Formula & Symmetry & Functional & Remark & E$_f$ [eV per atom] \\
\hline
BaAuIn2Si & I4mm & DFT (PBEsol) & - & -0.5 \\
SnTiScN & No. 187 & DFT (PBEsol) & - & -1.3 \\
ordered PbS$_{0.75}$Te$_{0.25}$ & No. 12 & WC & doubtful: it includes the strain energy of another functional's geometry & -0.5 \\
SrCs$_2$H$_4$ & No. 139 & TPSS & - & -0.4 \\
Zn2Al & P-3m1 & r2SCAN meta-GGA & - & 0.0 \\
Al$_3$CuTi$_4$ & No. 156 & DFT (PBEsol) & - & -0.1 \\
Co3Pt6Ni2Pd & P-1 & r2SCAN meta-GGA & - & -0.1 \\
SnSe2O6 & P21/c & SCAN+rVV10 & - & -1.2 \\
BiTl$_3$Te$_4$ & No. 139 & DFT (PBEsol) & - & -0.2 \\
WSn$_3$S$_2$Se$_3$ & No. 156 & r2SCAN+rVV10 & - & -0.2 \\
AgCuLa$_2$Zn$_2$P$_4$ & No. 8 & DFT-LDA & doubtful: it includes the strain energy of another functional's geometry & -0.8 \\
NbSnBa$_2$O$_6$ & No. 225 & TPSS & doubtful: it includes the strain energy of another functional's geometry & -2.5 \\